Simulation summary

When AuCu3-type ThSn3 [Pm-3m, cubic] ((001)-plane biaxial strain: -3%) is calculated with PET-MAD-S 1.6 (machine-learned potential), the lowest optical phonon at the zone centre (negative if imaginary) is 53.48 cm⁻¹.
We ran LDA on PbCdSeTe [R3m, rhombohedral] and found that its lowest optical phonon at the zone centre (negative if imaginary) is 59.66 cm⁻¹.
When TaNbN [P3m1, trigonal] is calculated with PET-OMAD-S (machine-learned potential), the lowest optical phonon at the zone centre (negative if imaginary) is 103.2 cm⁻¹.
We ran SevenNet-0 (machine-learned potential) on InGaAlN3 [I4mm, tetragonal] and found that its lowest optical phonon at the zone centre (negative if imaginary) is 87.87 cm⁻¹.